| formula | space group | system | method | result | experiment |
|---|---|---|---|---|---|
| HfSn₂SiO₈ | Pmmn | - | SevenNet-0 (machine-learned potential) | shear modulus (Hill average) 102.4 GPa; Young's modulus (Hill average) 263.1 GPa; highest zone-centre vibration of the computed cell 798.6 cm⁻¹; Poisson's ratio (Hill average) 0.284; longitudinal speed of sound in a polycrystal 6.989 km/s; transverse speed of sound in a polycrystal 3.836 km/s | - |
| Fe₃Co₃Pd₂ | P4mm | - | EAM (force field) | shear modulus (Hill average) 52.77 GPa; Young's modulus (Hill average) 144.4 GPa; elastic constant C11 222.4 GPa; elastic constant C12 155.8 GPa; elastic constant C13 173.2 GPa; elastic constant C33 192.4 GPa | - |
| SrGeSb₂O₈ | C2/m | - | PBEsol | shear modulus (Hill average) 30.11 GPa; Young's modulus (Hill average) 75.50 GPa; Poisson's ratio (Hill average) 0.254; longitudinal speed of sound in a polycrystal 4.200 km/s; transverse speed of sound in a polycrystal 2.413 km/s | - |
| Y₂Ni₂CGe₂ | C2/m | - | MACE-MPA-0 (machine-learned potential) | shear modulus (Hill average) 53.28 GPa; Young's modulus (Hill average) 137.6 GPa; Poisson's ratio (Hill average) 0.291; longitudinal speed of sound in a polycrystal 5.245 km/s; transverse speed of sound in a polycrystal 2.847 km/s; elastic Debye temperature 372.8 K | - |
| SrIn₂CdCl₆ | R3 | using the CaIn₂CdCl₆ cell parameters | PBEsol | shear modulus (Hill average) 3.40 GPa; Young's modulus (Hill average) 9.80 GPa; elastic constant C11 50.54 GPa; elastic constant C12 46.75 GPa; elastic constant C13 28.56 GPa | - |
| MgLa₃Fe | Pm3̄m | - | MACE-MPA-0 (machine-learned potential) | shear modulus (Hill average) 16.29 GPa; Young's modulus (Hill average) 43.50 GPa; elastic constant C11 57.01 GPa; elastic constant C12 37.31 GPa; elastic constant C44 22.83 GPa; Poisson's ratio (Hill average) 0.335 | - |
| Mg₆TiO₈ | Fm3̄m | - | SevenNet-0 (machine-learned potential) | shear modulus (Hill average) 73.36 GPa; Young's modulus (Hill average) 184.8 GPa; elastic constant C11 201.7 GPa; elastic constant C12 91.30 GPa; elastic constant C44 88.75 GPa; Poisson's ratio (Hill average) 0.260 | - |
| ordered Cd₀.₄Zn₀.₆S₀.₂Se₀.₈ | R3m | - | MACE-MPA-0 (machine-learned potential) | shear modulus (Hill average) 19.73 GPa; Young's modulus (Hill average) 52.38 GPa; elastic constant C11 81.21 GPa; elastic constant C12 36.11 GPa; elastic constant C13 31.13 GPa; elastic constant C33 96.38 GPa | - |
| TaFe₄Au | F4̄3m | - | EAM (force field) | shear modulus (Hill average) 83.85 GPa; Young's modulus (Hill average) 221.2 GPa; elastic constant C11 300.5 GPa; elastic constant C12 155.0 GPa; elastic constant C44 92.21 GPa; Poisson's ratio (Hill average) 0.319 | - |
| AgZrPd2 | P63/mmc | - | EAM (force field) | shear modulus (Hill average) 16.36 GPa; Young's modulus (Hill average) 47.14 GPa; elastic constant C11 156.2 GPa; elastic constant C12 146.0 GPa; elastic constant C13 95.46 GPa; elastic constant C33 217.6 GPa | - |
| Y₃InN | Pm3̄m | - | r2SCAN | shear modulus (Hill average) 69.91 GPa; Young's modulus (Hill average) 167.5 GPa; elastic constant C11 186.2 GPa; elastic constant C12 45.37 GPa; elastic constant C44 69.55 GPa; Poisson's ratio (Hill average) 0.198 | - |
| ordered Hf₀.₇₅Zr₀.₂₅O₂ | R3̄m | - | MACE-MPA-0+D3(BJ) (machine-learned potential) | shear modulus (Hill average) 107.4 GPa; Young's modulus (Hill average) 282.4 GPa; elastic constant C11 392.4 GPa; elastic constant C12 154.6 GPa; elastic constant C13 215.5 GPa; elastic constant C33 332.0 GPa | - |
| Fe₄CoPd₃ | P4/mmm | - | PET-OMat-S (machine-learned potential) | shear modulus (Hill average) 63.53 GPa; Young's modulus (Hill average) 167.7 GPa; elastic constant C11 242.8 GPa; elastic constant C12 65.00 GPa; elastic constant C13 142.1 GPa; elastic constant C33 228.3 GPa | - |
| Hf₂Sn₃S₄Se₆ | P3m1 | - | PET-OMat-S+D3(BJ) (machine-learned potential) | shear modulus (Hill average) 18.90 GPa; Young's modulus (Hill average) 48.25 GPa; elastic constant C11 118.1 GPa; elastic constant C12 31.94 GPa; elastic constant C13 14.02 GPa; elastic constant C33 33.26 GPa | - |
| In₅AlAs₆ | Pm | - | PET-MAD-S 1.6 (machine-learned potential) | shear modulus (Hill average) 26.58 GPa; Young's modulus (Hill average) 69.07 GPa; Poisson's ratio (Hill average) 0.299; Vickers hardness (empirical estimate) 4.013 GPa; longitudinal speed of sound in a polycrystal 4.184 km/s; transverse speed of sound in a polycrystal 2.238 km/s | - |
| cubic perovskite lithium tantalate | - | - | PET-OMat-S (machine-learned potential) | shear modulus (Hill average) 102.6 GPa; Young's modulus (Hill average) 262.3 GPa; elastic constant C11 447.1 GPa; elastic constant C12 72.38 GPa; elastic constant C44 66.95 GPa; Poisson's ratio (Hill average) 0.278 | LiTaO3 (R3c): Young's modulus = 200 GPa (approximate value); LiTaO3 (trigonal, R3c): shear modulus = 92.02 GPa (298 K, Hill average of measured adiabatic single-crystal elastic constants), Poisson's ratio = 0.207 (298 K, Hill average of single-crystal elastic constants) |
| Ta₃AgAu₂Zn₆ | Cmmm | - | PET-OMat-S (machine-learned potential) | shear modulus (Hill average) 47.56 GPa; Young's modulus (Hill average) 127.0 GPa; Poisson's ratio (Hill average) 0.335; longitudinal speed of sound in a polycrystal 3.942 km/s; transverse speed of sound in a polycrystal 1.965 km/s; elastic Debye temperature 259.7 K | - |
| SrNiBr₆ | R3̄ | - | PBEsol | shear modulus (Hill average) 4.94 GPa; Young's modulus (Hill average) 14.04 GPa; elastic constant C11 41.25 GPa; elastic constant C12 24.78 GPa; elastic constant C13 23.06 GPa | - |
| BeZn₃TeS₃ | Ima2 | - | PET-MAD-S 1.6 (machine-learned potential) | shear modulus (Hill average) 35.82 GPa; Young's modulus (Hill average) 91.61 GPa; highest zone-centre vibration of the computed cell 489.9 cm⁻¹; energy relative to the R3m order 9.116 meV/atom; Poisson's ratio (Hill average) 0.279; longitudinal speed of sound in a polycrystal 5.158 km/s | - |
| NaPrRuH6 | F-43m | - | SevenNet-0 (machine-learned potential) | shear modulus (Hill average) 21.95 GPa; Young's modulus (Hill average) 58.10 GPa; elastic constant C11 81.48 GPa; elastic constant C12 41.52 GPa; elastic constant C44 23.37 GPa; Poisson's ratio (Hill average) 0.323 | - |
| Zn2AlNS2 | Cmc21 | - | SevenNet-0+D3(BJ) (machine-learned potential) | shear modulus (Hill average) 35.35 GPa; Young's modulus (Hill average) 94.10 GPa; Poisson's ratio (Hill average) 0.331; longitudinal speed of sound in a polycrystal 5.886 km/s; transverse speed of sound in a polycrystal 2.958 km/s; elastic Debye temperature 390.6 K | - |
| HfFeNiSi₂ | I4̄m2 | - | PET-OMat-S (machine-learned potential) | shear modulus (Hill average) 95.46 GPa; Young's modulus (Hill average) 244.9 GPa; elastic constant C11 284.2 GPa; elastic constant C12 139.5 GPa; elastic constant C13 134.7 GPa; elastic constant C33 306.3 GPa | - |
| Hf₃GeC₂ | P6₃/mmc | - | PET-MAD-S 1.6 (machine-learned potential) | shear modulus (Hill average) 114.6 GPa; Young's modulus (Hill average) 282.4 GPa; elastic constant C11 312.7 GPa; elastic constant C12 93.29 GPa; elastic constant C13 123.0 GPa; elastic constant C33 276.2 GPa | - |
| FrKNaP | P3̄m1 | - | PBEsol | shear modulus (Hill average) 5.40 GPa; Young's modulus (Hill average) 13.00 GPa; elastic constant C11 29.73 GPa; elastic constant C12 8.63 GPa; elastic constant C13 3.09 GPa; elastic constant C33 4.32 GPa | - |